DFT results

a shorted capacitor of wurtzite Zn0.67Mg0.33O (0001) between Si-ended CoSi2(111) electrodes (8 cation planes thick, ordered alloy with zigzag chains of the rarer cation, fluorite-type CoSi2 strained to fit the film, single domain) was studied in r2SCAN+rVV10 (remark: this method missed its lab check; an electrode reconstructed; an interface reacted; a band edge is near the Fermi level in r2SCAN+rVV10, so carriers may spill into the film; includes any change in the interface's bonding), where its change in electron Schottky barrier height on polarization reversal (P away from minus toward the electrode) equals -0.43 eV and its effective charge-screening length l_eff equals -0.022 angstrom.

a short-circuited RuO2(100)/Hf0.5Zr0.5O2(001)/RuO2(100) capacitor with a polar Pca2_1 film and O-terminated electrodes (8 cation planes thick, ordered alloy, rutile RuO2 strained to fit the film, abrupt single-domain model, polarization counted from cubic fluorite, with 1/2 N added for each outermost cation at its top interface, at the top electrode) was studied in RPBE on r2SCAN+rVV10 geometries (remark: the same calculation in r2SCAN+rVV10 missed its lab check; sensitive to spin; includes any change in the interface's bonding), where its change in electron Schottky barrier height on polarization reversal (P away from minus toward the electrode) equals 0.01 eV.

a short-circuited TiN(111)/Hf0.5Zr0.5O2(001)/TiN(111) capacitor with a polar Pca2_1 film and Ti-terminated electrodes (8 cation planes thick, ordered alloy, rock-salt TiN strained to fit the film, abrupt single-domain model, polarization counted from cubic fluorite, with 1 O added for each outermost cation at its top interface, at the bottom electrode) was studied in PBEsol on r2SCAN+rVV10 geometries (remark: the same calculation in r2SCAN+rVV10 missed its lab check; a band edge is near the Fermi level in r2SCAN+rVV10, so carriers may spill into the film; electrons in the film probably pin an interface's barrier; includes any change in the interface's bonding), where its change in electron Schottky barrier height on polarization reversal (P away from minus toward the electrode) equals 0.42 eV.

Within r2SCAN+rVV10, an MFM capacitor at V = 0 (film: Pca21 HfO2 (001), both electrodes: Pt (111)) (monodomain ferroelectric 8 cation layers thick, fcc Pt strained to be commensurate with it, sharp interfaces, zero of polarization at cubic fluorite) (remark: this method missed its lab check; the electrode is strained by up to 6.2%; an electrode reconstructed; includes any change in the interface's bonding) is found to have a change in electron Schottky barrier height on polarization reversal (P away from minus toward the electrode) of -0.54 eV and an effective charge-screening length l_eff of -0.040 angstrom.

a shorted capacitor of wurtzite AlN (0001) on Pt(111) and under Ti-ended TiN(111) (8 cation planes thick, fcc Pt and rock-salt TiN strained to fit the film, abrupt single-domain model, at the top electrode) was studied in PBEsol on r2SCAN+rVV10 geometries (remark: the same calculation in r2SCAN+rVV10 missed its lab check; an electrode reconstructed; includes any change in the interface's bonding), where its change in electron Schottky barrier height on polarization reversal (P away from minus toward the electrode) equals -0.32 eV.

an MFM capacitor at V = 0 (film: Pca21 HfO2 (001), both electrodes: W (110)) (8 cation planes thick, bcc W strained to fit the film, abrupt single-domain model, polarization counted from cubic fluorite, with 1/2 O removed for each outermost cation at its top interface, at the top electrode) was studied in r2SCAN+rVV10 (remark: this method missed its lab check; includes any change in the interface's bonding), where its change in electron Schottky barrier height on polarization reversal (P away from minus toward the electrode) equals 0.36 eV and its effective charge-screening length l_eff equals 0.029 angstrom.

Within RPBE on r2SCAN+rVV10 geometries, a PbZr0.5Ti0.5O3(001) thin-film capacitor (polar tetragonal P4mm phase) with Ni-terminated NiAl(001) electrodes at zero bias (short circuit) (16 cation planes thick, ending in (Zr,Ti)O2 below and PbO above, ordered alloy, CsCl-type NiAl strained to fit the film, abrupt single-domain model, at the bottom electrode) (remark: the same calculation in r2SCAN+rVV10 missed its lab check; carriers spilled into the film in r2SCAN+rVV10, so barriers and fields reflect a pinned band edge, not the interface; includes any change in the interface's bonding) is found to have a change in electron Schottky barrier height on polarization reversal (P away from minus toward the electrode) of 1.40 eV.

Within LDA on r2SCAN+rVV10 geometries, the short-circuited Ru/wz-AlN/Ru heterostructure with all layers (0001)-oriented (8 cation planes thick, hcp Ru strained to fit the film, abrupt single-domain model, with 1/3 N added for each outermost cation at its top interface, at the bottom electrode) (remark: the same calculation in r2SCAN+rVV10 missed its lab check; includes any change in the interface's bonding) is found to have a change in electron Schottky barrier height on polarization reversal (P away from minus toward the electrode) of -0.11 eV.

a shorted capacitor of wurtzite Al0.67Sc0.33N (0001) between Mo(110) electrodes (8 cation planes thick, ordered alloy with zigzag chains of the rarer cation, bcc Mo strained to fit the film, single domain, with Y in place of all the outermost cations at its top interface, at the bottom electrode) was studied in RPBE on r2SCAN+rVV10 geometries (remark: the same calculation in r2SCAN+rVV10 missed its lab check; an interface reacted; carriers spilled into the film in r2SCAN+rVV10, so barriers and fields reflect a pinned band edge, not the interface; includes any change in the interface's bonding), where its change in electron Schottky barrier height on polarization reversal (P away from minus toward the electrode) equals -0.52 eV.

an MFM capacitor at V = 0 (film: Pca21 ZrO2 (001), both electrodes: Ir (111)) (monodomain ferroelectric 8 cation layers thick, fcc Ir strained to be commensurate with it, sharp interfaces, zero of polarization at cubic fluorite) was studied in PBEsol on r2SCAN+rVV10 geometries (remark: the same calculation in r2SCAN+rVV10 missed its lab check; the electrode is strained by up to 6.2%; includes any change in the interface's bonding), where its change in electron Schottky barrier height on polarization reversal (P away from minus toward the electrode) equals 0.00 eV.

the short-circuited Hf/wz-Ga0.67Sc0.33N/Hf heterostructure with all layers (0001)-oriented (single-domain film 8 cation planes thick, less abundant cation ordered in zigzag chains, hexagonal close-packed hafnium strained to match the film) was studied in r2SCAN+rVV10 (remark: this method missed its lab check; an interface reacted; rough, as the potential in the film isn't linear; includes any change in the interface's bonding), where its change in electron Schottky barrier height on polarization reversal (P away from minus toward the electrode) equals -0.45 eV and its effective charge-screening length l_eff equals -0.017 angstrom.

Within LDA on r2SCAN+rVV10 geometries, a HfN(110)/Pca2_1-Hf0.5Zr0.5O2(001)/HfN(110) heterostructure under short-circuit boundary conditions (cation-ordered monodomain film of 8 cation layers, rocksalt HfN electrodes strained to the film lattice, sharp interfaces, P relative to cubic fluorite) (remark: the same calculation in r2SCAN+rVV10 missed its lab check; the electrode is strained by up to 5.1%; a band edge may be pinned at the Fermi level; electrons in the film probably pin an interface's barrier; includes any change in the interface's bonding) is found to have a change in electron Schottky barrier height on polarization reversal (P away from minus toward the electrode) of 0.50 eV.

the short-circuited TiB2/wz-Zn0.67Mg0.33O/TiB2 heterostructure (B-terminated electrodes, all layers (0001)-oriented) (8-cation-layer monodomain film, minority cations ordered in zigzag chains, sharp interfaces, AlB2-structure TiB2 electrodes strained to the film lattice) was studied in PBEsol on r2SCAN+rVV10 geometries (remark: the same calculation in r2SCAN+rVV10 missed its lab check; the electrode is strained by up to 7.3%; an electrode reconstructed; carriers spilled into the film in r2SCAN+rVV10, so barriers and fields reflect a pinned band edge, not the interface; includes any change in the interface's bonding), where its change in electron Schottky barrier height on polarization reversal (P away from minus toward the electrode) equals -2.07 eV.

a shorted capacitor of polar (Pca21) Hf0.5Zr0.5O2 (001) between W(110) electrodes (8 cation planes thick, ordered alloy, bcc W strained to fit the film, abrupt single-domain model, polarization counted from cubic fluorite, with 1/2 O removed for each outermost cation at its top interface, at the top electrode) was studied in PBEsol on r2SCAN+rVV10 geometries (remark: the same calculation in r2SCAN+rVV10 missed its lab check; includes any change in the interface's bonding), where its change in electron Schottky barrier height on polarization reversal (P away from minus toward the electrode) equals 0.34 eV.

Within r2SCAN+rVV10, a short-circuited Pt(001)/PbZr0.5Ti0.5O3(001)/Pt(001) capacitor with a tetragonal P4mm film (16 cation planes thick, ending in (Zr,Ti)O2 below and PbO above, ordered alloy, fcc Pt strained to fit the film, abrupt single-domain model, at the top electrode) (remark: this method missed its lab check; includes any change in the interface's bonding) is found to have a change in electron Schottky barrier height on polarization reversal (P away from minus toward the electrode) of 0.78 eV and an effective charge-screening length l_eff of 0.044 angstrom.

a shorted capacitor of polar (Pca21) Hf0.5Zr0.5O2 (111) between Pt(111) electrodes (6 cation planes thick, ordered alloy, fcc Pt strained to fit the film, abrupt single-domain model, polarization counted from cubic fluorite, with 1 O removed for each outermost cation at its top interface, at the bottom electrode) was studied in PBEsol with a finer k-mesh on r2SCAN+rVV10 geometries (remark: the same calculation in r2SCAN+rVV10 missed its lab check; an electrode reconstructed; includes any change in the interface's bonding), where its change in electron Schottky barrier height on polarization reversal (P away from minus toward the electrode) equals -0.17 eV.

an MFM capacitor at V = 0 (film: Pca21 Hf0.5Zr0.5O2 (001), both electrodes: Re (0001)) (8 cation monolayers, chemically ordered, hcp Re epitaxially strained to the ferroelectric, atomically sharp interfaces, monodomain, P referenced to the Fm-3m fluorite phase) was studied in TASK on r2SCAN+rVV10 geometries (remark: the same calculation in r2SCAN+rVV10 missed its lab check; the electrode is strained by up to 5.5%; includes any change in the interface's bonding), where its change in electron Schottky barrier height on polarization reversal (P away from minus toward the electrode) equals -1.00 eV.

Within RPBE on r2SCAN+rVV10 geometries, a short-circuited WN(0001)/HfO2(001)/WN(0001) capacitor with a polar Pca2_1 film and N-terminated electrodes (thickness 8 cation planes, NiAs-structured WN strained in plane to the ferroelectric, atomically sharp interfaces, monodomain, polarization with respect to the cubic fluorite phase) (remark: the same calculation in r2SCAN+rVV10 missed its lab check; the electrode is strained by up to 6.7%; an electrode reconstructed; includes any change in the interface's bonding) is found to have a change in electron Schottky barrier height on polarization reversal (P away from minus toward the electrode) of -3.02 eV.

a shorted capacitor of wurtzite AlN (0001) between Pt(111) electrodes (8 cation planes thick, fcc Pt strained to fit the film, abrupt single-domain model, with 1 N added for each outermost cation at its top interface, at the bottom electrode) was studied in RPBE on r2SCAN+rVV10 geometries (remark: the same calculation in r2SCAN+rVV10 missed its lab check; an electrode reconstructed; includes any change in the interface's bonding), where its change in electron Schottky barrier height on polarization reversal (P away from minus toward the electrode) equals -0.08 eV.

Within LDA on r2SCAN+rVV10 geometries, a wurtzite-phase Ga0.67Sc0.33N (0001) layer between two grounded Zr-terminated ZrN (111) contacts (8 cation planes across the film, ordered cation sublattice with zigzag chains of the minority species, film's in-plane lattice imposed on NaCl-type ZrN, no domain walls) (remark: the same calculation in r2SCAN+rVV10 missed its lab check; an interface reacted; carriers spilled into the film in r2SCAN+rVV10, so barriers and fields reflect a pinned band edge, not the interface; includes any change in the interface's bonding) is found to have a change in electron Schottky barrier height on polarization reversal (P away from minus toward the electrode) of -1.19 eV.

a shorted capacitor of polar (Pca21) ZrO2 (111) between Ru(0001) electrodes (6 cation planes thick, hcp Ru strained to fit the film, abrupt single-domain model, polarization counted from cubic fluorite, with 1/2 H added for each outermost cation at its top interface, at the bottom electrode) was studied in TASK on r2SCAN+rVV10 geometries (remark: the same calculation in r2SCAN+rVV10 missed its lab check; includes any change in the interface's bonding), where its change in electron Schottky barrier height on polarization reversal (P away from minus toward the electrode) equals -0.25 eV.

a shorted capacitor of wurtzite Al0.67Sc0.33N (0001) on Mo(110) and under Ti-ended TiN(111) (8 cation planes thick, ordered alloy with zigzag chains of the rarer cation, bcc Mo and rock-salt TiN strained to fit the film, abrupt single-domain model, at the top electrode) was studied in PBEsol on r2SCAN+rVV10 geometries (remark: the same calculation in r2SCAN+rVV10 missed its lab check; the top electrode is strained by up to 5.6%; includes any change in the interface's bonding), where its change in electron Schottky barrier height on polarization reversal (P away from minus toward the electrode) equals -0.99 eV.

an MFM capacitor at V = 0 (film: Pca21 ZrO2 (001), both electrodes: Mo (110)) (8 cation planes thick, bcc Mo strained to fit the film, abrupt single-domain model, polarization counted from cubic fluorite, with 1 O added for each outermost cation at its top interface, at the bottom electrode) was studied in r2SCAN+rVV10 (remark: this method missed its lab check; includes any change in the interface's bonding), where its change in electron Schottky barrier height on polarization reversal (P away from minus toward the electrode) equals 0.00 eV and its effective charge-screening length l_eff equals 0.000 angstrom.

a shorted capacitor of wurtzite Al0.67Sc0.33N (0001) between a molybdenum (110) bottom electrode and a tungsten (110) top electrode (8 cation planes thick, ordered alloy with zigzag chains of the rarer cation, bcc Mo and bcc W strained to fit the film, abrupt single-domain model, at the bottom electrode) was studied in r2SCAN+rVV10 (remark: this method missed its lab check; includes any change in the interface's bonding), where its change in electron Schottky barrier height on polarization reversal (P away from minus toward the electrode) equals -0.32 eV and its effective charge-screening length l_eff equals -0.013 angstrom.